[AM05] delafossite AgAlO₂ (#166): theoretical smallest direct gap = 2.925 eV
[HSE] barium cadmium bismuth fluoride BaCdBiF, slab cut parallel to the (100) plane, approximately 9 Å thick, indexed in the ordered unit cell, with Sb on the outermost Bi sites: theoretical smallest direct gap = 1.147 eV
[HSEsol] mercury phosphide HgP₂ (#96): theoretical smallest direct gap = 1.955 eV
[PBEsol+D3] indium gallium aluminum oxide InGa₂AlO₆ (#148), (11-20) surface plane, 10.3 Å thick film: theoretical smallest direct gap = 2.239 eV
[HSE12] InAl₄PSb₄ (#82), (100) surface plane, 14.4 Å thick film: theoretical smallest direct gap = 1.253 eV
[HSE] lithium uranium oxide Li₆UO₆ (#166), (10-11) surface plane, 10.3 Å thick film: theoretical smallest direct gap = 4.147 eV
[HSE] BiGaSe3 (P21/m), (010) surface, 11.7 Å film: theoretical smallest direct gap = 2.079 eV
[HSE12] SrY2F8 (C2), (001) surface, 10.3 Å film: theoretical smallest direct gap = 9.137 eV